Calculated properties

[r2SCAN+rVV10] TlAuCl4 (space group C2/m): density = 5.46 g/cm³, energy above competing phases = 27 meV/atom, cohesive energy = 2.67 eV/atom
[r2SCAN+rVV10] orthorhombic Zn₂PoO₃Cl₂ (space group Pnma): density = 5.45 g/cm³, energy above competing phases = 51 meV/atom, cohesive energy = 3.46 eV/atom
[r2SCAN] LiScS2 (space group I41/amd): density = 2.71 g/cm³, energy above competing phases = 26 meV/atom, cohesive energy = 4.88 eV/atom
[r2SCAN] Li2BaTe2 (space group I4/mmm): density = 4.70 g/cm³, energy above competing phases = 39 meV/atom, cohesive energy = 3.47 eV/atom
[r2SCAN+rVV10] orthorhombic K₂PtAs₂ (space group Cmmm): density = 5.20 g/cm³, energy above competing phases = 80 meV/atom, cohesive energy = 3.34 eV/atom, states at Fermi level = 0.63 per eV per atom
[r2SCAN] cubic HfAs (space group Fm3̄m): density = 10.70 g/cm³, energy above competing phases = 94 meV/atom, cohesive energy = 5.67 eV/atom, states at Fermi level = 0.45 per eV per atom
[r2SCAN] rhombohedral MgPoF₆ (space group R3̄): density = 4.87 g/cm³, cohesive energy = 4.02 eV/atom
[vdW-DF-cx] orthorhombic TlAuS (space group Cmcm): density = 9.34 g/cm³